DFT results

silicon carbodiimide nitride (Aea2), Nb(Si); HSE06 (remark: this method missed its lab check on levels); no-phonon line energy for electron trapping by the defect in charge state +1: 3.13 eV; dFC (electron capture, initial charge state +1): 0.75 eV; mean phonon energy Eph for capture of an electron by the +1 charge state: 120 meV; classical electron capture barrier ΔEb (initial charge +1): 1.89 eV; PL peak position for radiative electron capture by the +1 charge state: 2.38 eV; emission bandwidth at 300 K for electron capture by a center of charge +1: 0.71 eV
Mg₃CdTe₄ (P4̄3m), Cuᵢ, chemically ordered alloy; r2SCAN+rVV10 with HSE06 band edges (remark: a lower state may be missing); ZPL position for hole capture by a center of charge -1: 2.20 eV; Franck–Condon relaxation energy on hole trapping by the -1 charge state: 0.39 eV; 300 K emission peak width (FWHM) for capture of a VBM hole by the -1 charge state: 0.34 eV
InAl₃As₄ (P4̄3m), Ni(In), chemically ordered alloy; r2SCAN with HSE06 band edges (remark: this method missed its lab check on levels); no-phonon line energy for electron trapping by the defect in charge state 0: 1.32 eV; dFC (electron capture, initial charge state 0): 0.18 eV; mean phonon energy Eph for capture of an electron by the 0 charge state: 30 meV; Huang–Rhys factor S (lower bound, electron capture, q = 0): 5.9; classical electron capture barrier ΔEb (initial charge 0): 1.82 eV; emission bandwidth at 300 K for electron capture by a center of charge 0: 0.24 eV
2H-molybdenum diselenide (P6₃/mmc), Pt(Mo); DD-RSH-CAM; no-phonon line energy for electron trapping by the defect in charge state 0: 0.71 eV; dFC (electron capture, initial charge state 0): 0.05 eV; PL peak position for radiative electron capture by the 0 charge state: 0.67 eV; emission bandwidth at 300 K for electron capture by a center of charge 0: 0.12 eV
argutite (germanium dioxide), Li(Ge); DD-RSH-CAM; no-phonon line energy for electron trapping by the defect in charge state -2: 2.50 eV; dFC (electron capture, initial charge state -2): 1.59 eV; mean phonon energy Eph for capture of an electron by the -2 charge state: 60 meV; Huang–Rhys factor S (lower bound, electron capture, q = -2): 26.3; classical electron capture barrier ΔEb (initial charge -2): 0.13 eV; PL peak position for radiative electron capture by the -2 charge state: 0.91 eV
zincblende cadmium telluride (F4̄3m), As(Cd); DD-RSH-CAM (remark: a lower state may be missing); ZPL position for hole capture by a center of charge 0: 1.43 eV; Franck–Condon relaxation energy on hole trapping by the 0 charge state: 0.80 eV; average phonon energy ⟨ħω⟩ for hole trapping at a defect of charge 0: 11 meV; lower bound on the electron–phonon coupling strength (Huang–Rhys S) for hole capture at defect charge 0: 70.6; classical barrier for nonradiative hole capture in charge state 0: 0.12 eV; peak emission energy Eem for hole capture at charge 0 (if radiative): 0.63 eV
GaAl₃P₄ (P4̄3m), Ba(Al), chemically ordered alloy; r2SCAN with HSE06 band edges + a polaron self-interaction correction (remark: this method missed its lab check on levels); no-phonon line energy for electron trapping by the defect in charge state 0: 1.12 eV; dFC (electron capture, initial charge state 0): 0.20 eV; mean phonon energy Eph for capture of an electron by the 0 charge state: 34 meV; classical electron capture barrier ΔEb (initial charge 0): 1.06 eV; emission bandwidth at 300 K for electron capture by a center of charge 0: 0.26 eV
sinoite (disilicon dinitride oxide), vanadium-for-Si substitution; HSE06 (remark: this method missed its lab check on levels); no-phonon line energy for electron trapping by the defect in charge state 0: 3.30 eV; dFC (electron capture, initial charge state 0): 0.95 eV; mean phonon energy Eph for capture of an electron by the 0 charge state: 114 meV; Huang–Rhys factor S (lower bound, electron capture, q = 0): 8.4; classical electron capture barrier ΔEb (initial charge 0): 1.45 eV; PL peak position for radiative electron capture by the 0 charge state: 2.35 eV